{"formula": "amorphous Al2O3 with 7.2 OH per nm²", "case": "reaction O-H* + MoO2Cl2 → O-MoO2Cl* + HCl at a full inhibitor layer of dichlorodimethylsilane (bound by SiMe2Cl2 + H* → SiC2H6Cl* + HCl; 3.6 per nm²), 1.11 nm² cell", "xc": "r2SCAN+rVV10", "remark": "not checked against measurements; one patch of a glass that a learned potential made; the slab has a lower form", "transition-state energy (relative to the separated reactants) [eV]": 1.92, "activation barrier (from the adsorbed state) [eV]": 2.36, "reaction energy (from the separated reactants to the adsorbed products) [eV]": 1.63, "reaction energy (from the separated reactants to the separated products) [eV]": 0.90}
{"formula": "amorphous SiO₂ (OH/Si = 1/6, modeled as Si₃₆O₇₅H₆)", "case": "reaction Si-O + H2O → Si-OH + H-O of one molecule with one Si-O bond, one bond chosen for product stability, 1.62 Å long, coordination 4 O at the attacked Si and 2 Si at the leaving O, angle at that O 152°", "xc": "PBE0-D3(BJ) on r2SCAN+rVV10 geometries", "remark": "barely checked against measurements; the glass is a bond-switching model; probably about 0.2 eV too low, to judge by coupled cluster on molecules", "transition-state energy (relative to the free gas and the empty glass) [eV]": 0.95, "activation barrier (from the molecule's lowest state beside the bond) [eV]": 1.67}
{"formula": "bare Mo(110) slab", "case": "reaction [C5H4N]* + Mo(NtBu)2(NMe2)2 → NMe2* + [C5H4N]Mo(NtBu)2(NMe2)* (Mo(NtBu)2(NMe2)2 = bis(tert-butylimido)bis(dimethylamido)molybdenum) at a full inhibitor layer of pyridine (bound by pyridine → C5H4N* + ½ H2; 4.6 per nm²), less one molecule per cell,, surface cell area 1.54 nm²", "xc": "optB88-vdW//r2SCAN+rVV10", "remark": "not checked against measurements; from a constrained structure, not a true saddle", "transition-state energy (relative to the separated reactants) [eV]": 1.08}
{"formula": "bare Cu(111) slab", "case": "reaction RuO4 → RuO3* + O* at a full inhibitor layer of hexafluoroacetylacetone (enol) (bound by Hhfac → C5HO2F6* + ½ H2; 2.7 per nm²), surface cell area 1.48 nm²", "xc": "rev-vdW-DF2//r2SCAN+rVV10", "remark": "not checked against measurements; an unconfirmed saddle; the inhibitors move aside, over an unknown barrier", "transition-state energy (relative to the separated reactants) [eV]": -1.43, "activation barrier (from the adsorbed state) [eV]": 1.03, "shift of the transition-state energy by the inhibitor (inhibited less uninhibited surface, each at its best site) [eV]": 0.37}
{"formula": "amorphous HfO₂ with 6.7 OH/nm²", "case": "reaction O-H* + HfCl4 → O-HfCl3* + HCl at a full inhibitor layer of trimethoxy(propyl)silane (bound by Si(nPr)(OMe)3 + H* → SiC5H13O2* + CH4O; 2.5 per nm²), less one molecule per cell,, surface cell area 1.19 nm²", "xc": "optB88-vdW//r2SCAN+rVV10", "remark": "not checked against measurements; one patch of a glass that a learned potential made", "transition-state energy (relative to the separated reactants) [eV]": -1.02, "activation barrier (from the adsorbed state) [eV]": 0.78, "shift of the transition-state energy by the inhibitor (inhibited less uninhibited surface, each at its best site) [eV]": 0.48, "reaction energy (from the separated reactants to the adsorbed products) [eV]": -1.51, "reaction energy (from the separated reactants to the separated products) [eV]": -1.04}
{"formula": "amorphous SiO₂ with 4.1 OH/nm²", "case": "reaction O-H* + MoO2Cl2 → O-MoO2Cl* + HCl at a full inhibitor layer of butyltrihydroxysilane (bound by Si(nBu)(OH)3 + H* → SiC4H11O2* + H2O; 2.8 per nm²), less one molecule per cell,, surface cell area 1.45 nm²", "xc": "optB88-vdW//r2SCAN+rVV10", "remark": "not checked against measurements; one patch of a glass that a learned potential made; the slab has a lower form", "transition-state energy (relative to the separated reactants) [eV]": -0.60, "activation barrier (from the adsorbed state) [eV]": 0.44, "reaction energy (from the separated reactants to the adsorbed products) [eV]": -1.07, "reaction energy (from the separated reactants to the separated products) [eV]": -0.59}
{"formula": "amorphous WO₃ with 4.1 OH/nm² (model of the native oxide on W)", "case": "reaction [C4H12NSi]H* + MoCl5 → [C4H12NSi]MoCl4* + HCl at a full inhibitor layer of bis(dimethylamino)dimethylsilane (bound by SiMe2(NMe2)2 + 2 H* → SiC4H13N* + C2H7N; 2.0 per nm²), surface cell area 1.46 nm²", "xc": "HSE06-D3(BJ)//r2SCAN+rVV10", "remark": "not checked against measurements; one patch of a glass that a learned potential made; other bonds change too; the reference layer relaxed to a lower form", "transition-state energy (relative to the separated reactants) [eV]": -0.42, "activation barrier (from the adsorbed state) [eV]": 0.40}
{"formula": "amorphous Ta₂O₅ with 4.7 OH/nm²", "case": "reaction O-[C4H12NSi]* + Ru(EtCp)2 → O-Ru(EtCp)* + [C4H12NSi]EtCp (Ru(EtCp)2 = bis(ethylcyclopentadienyl)ruthenium) at a full inhibitor layer of bis(dimethylamino)dimethylsilane (bound by SiMe2(NMe2)2 + H* → SiC4H12N* + C2H7N; 3.1 per nm²), less one molecule per cell,, surface cell area 1.27 nm²", "xc": "optB88-vdW//r2SCAN+rVV10", "remark": "not checked against measurements; from a constrained structure, not a true saddle; one patch of a glass that a learned potential made; the slab has a lower form", "transition-state energy (relative to the separated reactants) [eV]": 3.90, "activation barrier (from the adsorbed state) [eV]": 4.88}
{"formula": "bare W(110) slab", "case": "reaction Ru(tmm)(CO)3 → Ru(CO)3* + tmm* (Ru(tmm)(CO)3 = tricarbonyl(trimethylenemethane)ruthenium), surface cell area 1.13 nm²", "xc": "rev-vdW-DF2//r2SCAN+rVV10", "remark": "r2SCAN+rVV10 missed its lab check on barriers; a higher saddle may lie on the way", "transition-state energy (relative to the separated reactants) [eV]": -4.34}
{"formula": "bare Ru(0001) slab", "case": "reaction Ru(EtCp)(dmpd) → C14H19Ru* + H* (by C-H scission; Ru(EtCp)(dmpd) = (2,4-dimethylpentadienyl)(ethylcyclopentadienyl)ruthenium) at a full inhibitor layer of butylphosphonic acid (bound by BuPO3H2 → PC4H10O3* + ½ H2; 5.7 per nm²), less one molecule per cell,, surface cell area 1.57 nm²", "xc": "optB88-vdW//r2SCAN+rVV10", "remark": "not checked against measurements; a higher saddle may lie on the way; an unconfirmed saddle; the reference layer relaxed to a lower form", "transition-state energy (relative to the separated reactants) [eV]": 2.43, "activation barrier (from the adsorbed state) [eV]": 3.19, "shift of the transition-state energy by the inhibitor (inhibited less uninhibited surface, each at its best site) [eV]": 3.48}
{"formula": "amorphous Si3N4 with 4.3 NH2 and 4.3 NH per nm²", "case": "reaction [C2H3O2]* + MoOF4 → F* + [C2H3O2]MoOF3 at a full inhibitor layer of acetic acid (bound by AcOH + NH2* → C2H3O2* + NH3; 4.3 per nm²), 1.16 nm² cell", "xc": "optB88-vdW//r2SCAN+rVV10", "remark": "not checked against measurements; a higher saddle may lie on the way; an unconfirmed saddle; its edge-sharing tetrahedra may be unusually reactive; one patch of a glass that a learned potential made; the slab has a lower form", "transition-state energy (relative to the separated reactants) [eV]": 0.54, "activation barrier (from the adsorbed state) [eV]": 1.83}
{"formula": "organosilicate glass (SiCOH) with two methyl groups to three Si (modelled as Si27C18O45H54)", "case": "reaction Si-O + H2S → Si-SH + H-O of one molecule with one Si-O bond, at one 1.63 Å bond picked for a low transition state, with the attacked Si bonded to 3 O and 1 C, and the leaving O to 2 Si at an angle of 140° to the bond", "xc": "r2SCAN on r2SCAN+rVV10 geometries", "remark": "barely checked against measurements; the glass is a bond-switching model; probably about 0.2 eV too low, to judge by coupled cluster on molecules", "transition-state energy (relative to the free gas and the empty glass) [eV]": 1.66, "activation barrier (from the molecule's lowest state beside the bond) [eV]": 1.80}
{"formula": "H/O/TiN(111) with a full O layer on the next-layer N sites and an H:O ratio of 1:3, H sitting on O", "case": "reaction O-[C5H13O2Si]* + MoCl5 → O-MoCl4* + [C5H13O2Si]Cl at a full inhibitor layer of trimethoxy(propyl)silane (bound by Si(nPr)(OMe)3 + H* → SiC5H13O2* + CH4O; 1.8 per nm²), surface cell area 1.62 nm²", "xc": "rev-vdW-DF2//r2SCAN+rVV10", "remark": "not checked against measurements", "transition-state energy (relative to the separated reactants) [eV]": 0.93, "reaction energy (from the separated reactants to the adsorbed products) [eV]": -0.06, "reaction energy (from the separated reactants to the separated products) [eV]": 0.04}
{"formula": "phosphosilicate glass with one P to eight Si (modelled as Si32P4O74)", "case": "reaction Si-O + H2O → Si-OH + H-O of one molecule with one Si-O bond, at one 1.63 Å bond picked for a low transition state, with the attacked Si bonded to 4 O, and the leaving O to 2 Si at an angle of 126° to the bond", "xc": "rev-vdW-DF2 on r2SCAN+rVV10 geometries", "remark": "barely checked against measurements; the glass is a bond-switching model; probably about 0.2 eV too low, to judge by coupled cluster on molecules", "transition-state energy (relative to the free gas and the empty glass) [eV]": 0.37, "activation barrier (from the molecule's lowest state beside the bond) [eV]": 0.67}
{"formula": "bare Co(0001) slab", "case": "reaction Hf(NMe2)4 → Hf(NMe2)3* + NMe2* (Hf(NMe2)4 = tetrakis(dimethylamido)hafnium) at a full inhibitor layer of butanethiol (bound by BuSH → C4H9S* + ½ H2; 6.1 per nm²), less one molecule per cell,, surface cell area 1.47 nm²", "xc": "r2SCAN+rVV10", "remark": "not checked against measurements; a structure isn't fully relaxed; a surface atom is drawn up, over an unknown barrier; from a constrained structure, not a true saddle", "transition-state energy (relative to the separated reactants) [eV]": 3.69, "activation barrier (from the adsorbed state) [eV]": 4.31}
{"formula": "hydrogenated amorphous silicon carbon nitride (SiCN:H) with 39 at.% H (model composition Si₃₆N₂₂C₂₈H₅₄)", "case": "reaction Si-C + H2 → Si-H + H-C of one molecule with one Si-C bond, at a representative 1.89 Å Si–C bond, with the attacked Si coordinated by 1 N and 3 C, and the leaving C by 4 Si at 89°, 104° and 132° to that bond", "xc": "PBE0-D3(BJ) on r2SCAN+rVV10 geometries", "remark": "barely checked against measurements; the glass is a bond-switching model; probably about 0.2 eV too low, to judge by coupled cluster on molecules", "transition-state energy (relative to the free gas and the empty glass) [eV]": 3.22, "activation barrier (from the molecule's lowest state beside the bond) [eV]": 3.18}